Calculated properties

We ran PBE+D3(BJ) on VPtSe4 in C2/m (+1.2% biaxial strain in the (100) plane) and found that its magnetic moment is 0.21 μB/atom.